Y2CTe in R-3m by r²SCAN => reflectivity for light of wavelength 450 nm 25 %, reflectivity for light of wavelength 550 nm 37 %, reflectivity for light of wavelength 633 nm 37 %, reflectivity for light of wavelength 650 nm 37 %